DFT results

| Formula | Space group | Case | Theory | Remark | Average electron effective mass [m0] | experimental value |
|---|---|---|---|---|---|---|
| GaAlPAs | P3m1 | +3% biaxial strain in the (0001) plane | DFT (PBEsol) | - | 0.08 | - |
| orthorhombic Hf2CaBaO6 | Pmm2 | - | DFT (PBEsol) | - | 0.62 | - |
| orthorhombic Na2SeO4 | Cmcm | under uniaxial strain of +1.5% in the [010] direction | DFT-LDA | - | 0.52 | - |
| C10H8I2N2Pd | C2/c | - | DFT (PBEsol) | - | 2.20 | - |
| NaLiZrF6 | P312 | - | OFR2 | doubtful | 5.87 | - |
| monoclinic TaYN2O | P21/c | - | r2SCAN meta-GGA | - | 0.58 | - |
| tetragonal NbGaBa2O6 | P4/mmm | under uniaxial strain of -1.6% in the [100] direction | r2SCAN meta-GGA | doubtful | 0.45 | - |
| C10H4F2O2Se | Pnma | - | rVV10 | - | 2.28 | - |
| hexagonal GaP | - | under 4 GPa | DFT-LDA | doubtful | 0.31 | GaP (zincblende, F-43m) at ambient pressure: electron mass = 0.35 m_e (X minimum) |
| SnS | - | sheet | DFT (PBEsol) | doubtful | 0.15 | - |
| hexagonal InBr2I | P63/mmc | - | DFT (PBEsol) | doubtful: it relaxed to a cell whose proportions differ from the given one's by over 8% | 0.54 | - |
| monoclinic AlScLu2O6 | C2/m | - | SCAN | - | 0.57 | - |
| tetragonal AgLi3Sr4Te4F4 | I-42m | - | DFT (PBEsol) | - | 0.29 | - |
| orthorhombic Si2CN4 | Aea2 | under uniaxial strain of +1% in the [010] direction | GFN1-xTB (tight binding) | - | 1.58 | - |
| Cs3ReO4 | I-42m | - | DFT (PBEsol) | doubtful | 0.94 | - |
| YScO4 | Cm | +1% biaxial strain in the (001) plane, other dimensions held | r2SCAN meta-GGA | doubtful | 4.20 | - |
| tetragonal WCaSe4 | I41/a | - | LMBJ | - | 0.90 | - |
| alpha-cristobalite SiO2 | P41212 | shear strain of +2.25% between the [001] and [100] directions | r2SCAN meta-GGA | - | 0.53 | SiO2 (amorphous): electron mass = 0.5 m_e (film, tunnelling effective mass, thermally grown thin oxide, Fowler-Nordheim tunnelling) |
| monoclinic Na2H2Te | C2/c | - | HLE17 | doubtful | 0.39 | - |
| trigonal Sc2LuYO6 | P-3m1 | - | r2SCAN meta-GGA | - | 0.90 | - |
| NOBrF4 | I4cm | at 1 GPa | HSE06+D3 | - | 2.48 | - |
| BeHg3S4 | P-43m | - | GLLB-SC | - | 0.13 | - |
| rhombohedral InLaS2 | R-3m | +1.5% isotropic strain within the (0001) plane | r2SCAN meta-GGA | - | 1.02 | - |
| tetragonal ordered W0.75Mo0.25O3 | I4mm | - | HSE06 hybrid DFT | doubtful | 0.27 | - |